Simulation summary

amorphous In-Ga-Zn-O (In:Ga:Zn = 1:3:2), Ga atom (bonded to 4 O; 2.82 Å from the defect) at interstitial H (charge -1; as a hydroxyl; nearest metals Zn at 2.5 Å, In at 2.7 Å, Ga at 2.8 Å, In at 2.8 Å and In at 3.0 Å); r²SCAN (remark: not checked against measurements; a learned potential made the glass; metals trap two of the electrons, and in HSE06 such forms are almost never as stable as charge +1; includes a lasting rearrangement of the glass; without the cell's charged background, about 0.2 eV higher per unit of positive charge; with the core hole its sign may differ); initial-state Ga 1s core-level binding energy shift relative to the Ga average in the defect-free film: -0.17 eV; initial-state chemical shift of the Ga 1s XPS binding energy from the same atom's defect-free value: 0.04 eV
amorphous InGaO_x (In/Ga = 1/1), Ga atom (bonded to 4 O; 3.91 Å from the defect) at an O vacancy holding two H (charge +2; as one H on metal and a hydroxyl; the missing O was bonded to 1 In and 2 Ga; nearest metals Ga at 1.8 Å, Ga at 1.9 Å, In at 2.4 Å, Ga at 3.4 Å and In at 3.8 Å); r²SCAN (remark: not checked against measurements; a learned potential made the glass; without the cell's charged background, about 0.2 eV higher per unit of positive charge; with the core hole its sign may differ); initial-state Ga 1s core-level binding energy shift relative to the Ga average in the defect-free film: 0.15 eV; initial-state chemical shift of the Ga 1s XPS binding energy from the same atom's defect-free value: -0.02 eV
Ga2O3 with an amorphous structure, Ga atom (neighbours O at 1.86, 1.88, 1.89, 1.93 and 2.06 Å; nearest metal Ga at 2.88 Å), quenched structure 2, no defects; r²SCAN (remark: not checked against measurements; a learned potential made the glass); initial-state Ga 1s core-level binding energy shift relative to the Ga average in the defect-free film: -0.19 eV
low-density amorphous InGaZnO4 (5.24 g/cm³), Ga atom (bonded to 4 O; 2.05 Å from the defect) at an O vacancy (charge +2; the missing O was bonded to 1 Ga and 3 Zn; nearest metals Zn at 1.8 Å, Ga at 2.0 Å, Zn at 2.8 Å, Zn at 2.8 Å and In at 3.5 Å); r²SCAN (remark: not checked against measurements; a learned potential made the glass; includes a lasting rearrangement of the glass; without the cell's charged background, about 0.2 eV higher per unit of positive charge; with the core hole its sign may differ); initial-state Ga 1s core-level binding energy shift relative to the Ga average in the defect-free film: 0.21 eV; initial-state chemical shift of the Ga 1s XPS binding energy from the same atom's defect-free value: -0.06 eV
amorphous In-Ga-Zn-O (In:Ga:Zn = 1:2:1), Ga atom (bonded to 5 O; 3.95 Å from the defect) at an O vacancy holding one H (charge +1; as H on metal; the missing O was bonded to 3 Ga; nearest metals Ga at 1.9 Å, Ga at 2.3 Å, Ga at 2.3 Å, Zn at 2.5 Å and Ga at 3.4 Å); r²SCAN (remark: not checked against measurements; a learned potential made the glass; without the cell's charged background, about 0.2 eV higher per unit of positive charge; with the core hole its sign may differ); initial-state Ga 1s core-level binding energy shift relative to the Ga average in the defect-free film: -0.08 eV; initial-state chemical shift of the Ga 1s XPS binding energy from the same atom's defect-free value: 0.02 eV
amorphous In-Ga-Zn oxide (In:Ga:Zn = 2:1:1), Ga atom (bonded to 4 O; 3.56 Å from the defect) at an O vacancy (charge +2; the missing O was bonded to 1 In, 1 Ga and 2 Zn; nearest metals Zn at 1.9 Å, In at 2.4 Å, Zn at 2.8 Å, Ga at 2.8 Å and Ga at 3.6 Å); r²SCAN (remark: not checked against measurements; a learned potential made the glass; includes a lasting rearrangement of the glass; without the cell's charged background, about 0.2 eV higher per unit of positive charge; with the core hole its sign may differ); initial-state Ga 1s core-level binding energy shift relative to the Ga average in the defect-free film: 0.10 eV; initial-state chemical shift of the Ga 1s XPS binding energy from the same atom's defect-free value: 0.06 eV
amorphous Ga-Zn oxide (Ga:Zn = 2:1), Ga atom (bonded to 4 O; 3.59 Å from the defect) at interstitial H (charge -1; as H on metal; nearest metals Ga at 1.6 Å, Zn at 1.8 Å, Ga at 2.9 Å, Ga at 3.2 Å and Zn at 3.2 Å); r²SCAN (remark: not checked against measurements; a learned potential made the glass; usually not the lowest form at this charge; includes a lasting rearrangement of the glass; without the cell's charged background, about 0.2 eV higher per unit of positive charge; with the core hole its sign may differ); initial-state Ga 1s core-level binding energy shift relative to the Ga average in the defect-free film: 0.18 eV; initial-state chemical shift of the Ga 1s XPS binding energy from the same atom's defect-free value: 0.02 eV
amorphous In-Ga-Zn-O (In:Ga:Zn = 1:4:1), Ga atom (bonded to 4 O; 3.69 Å from the defect) at interstitial H (charge -1; as H on metal; nearest metals Zn at 1.6 Å, Ga at 1.8 Å, Ga at 2.7 Å, Ga at 3.4 Å and Ga at 3.4 Å); r²SCAN (remark: not checked against measurements; a learned potential made the glass; usually not the lowest form at this charge; without the cell's charged background, about 0.2 eV higher per unit of positive charge; with the core hole its sign may differ); initial-state Ga 1s core-level binding energy shift relative to the Ga average in the defect-free film: 0.26 eV; initial-state chemical shift of the Ga 1s XPS binding energy from the same atom's defect-free value: 0.10 eV
amorphous In-Ga-Zn-O (In:Ga:Zn = 1:1:2), Ga atom (bonded to 4 O; to 5 O without the defect; 3.97 Å from the defect) at interstitial H (charge -1; as H on metal; nearest metals Ga at 1.7 Å, In at 1.9 Å, Zn at 2.7 Å, In at 3.1 Å and Zn at 3.2 Å); r²SCAN (remark: not checked against measurements; a learned potential made the glass; usually not the lowest form at this charge; without the cell's charged background, about 0.2 eV higher per unit of positive charge; with the core hole its sign may differ); initial-state Ga 1s core-level binding energy shift relative to the Ga average in the defect-free film: 0.35 eV; initial-state chemical shift of the Ga 1s XPS binding energy from the same atom's defect-free value: 0.23 eV
amorphous In-Ga-Zn-O (In:Ga:Zn = 3:2:1), Ga atom (bonded to 4 O; 3.10 Å from the defect) at an O vacancy holding one H (charge -1; as H on metal; the missing O was bonded to 2 In, 1 Ga and 1 Zn; nearest metals Ga at 2.1 Å, In at 2.1 Å, Zn at 2.4 Å, In at 2.5 Å and In at 3.6 Å); r²SCAN (remark: not checked against measurements; a learned potential made the glass; metals trap two of the electrons, and in HSE06 such forms are almost never as stable as charge +1; includes a lasting rearrangement of the glass; without the cell's charged background, about 0.2 eV higher per unit of positive charge; with the core hole its sign may differ); initial-state Ga 1s core-level binding energy shift relative to the Ga average in the defect-free film: -0.33 eV; initial-state chemical shift of the Ga 1s XPS binding energy from the same atom's defect-free value: -0.22 eV
amorphous In-Ga-Zn-O (In:Ga:Zn = 2:3:1), Ga atom (bonded to 5 O; 2.69 Å from the defect) at interstitial H (charge -1; as H on metal; nearest metals Zn at 1.6 Å, Ga at 2.6 Å, Ga at 2.7 Å, Ga at 3.1 Å and Ga at 3.1 Å); r²SCAN (remark: not checked against measurements; a learned potential made the glass; usually not the lowest form at this charge; without the cell's charged background, about 0.2 eV higher per unit of positive charge; with the core hole its sign may differ); initial-state Ga 1s core-level binding energy shift relative to the Ga average in the defect-free film: -0.61 eV; initial-state chemical shift of the Ga 1s XPS binding energy from the same atom's defect-free value: -0.08 eV
amorphous GaZnO_x (Ga/Zn = 5/1), Ga atom (bonded to 6 O; to 4 O without the defect; 2.39 Å from the defect) at interstitial H (charge +1; as a hydroxyl; nearest metals Ga at 2.3 Å, Ga at 2.4 Å, Ga at 2.5 Å, Ga at 2.5 Å and Ga at 3.1 Å); r²SCAN (remark: not checked against measurements; a learned potential made the glass; without the cell's charged background, about 0.2 eV higher per unit of positive charge; with the core hole its sign may differ); initial-state Ga 1s core-level binding energy shift relative to the Ga average in the defect-free film: -0.40 eV; initial-state chemical shift of the Ga 1s XPS binding energy from the same atom's defect-free value: -0.53 eV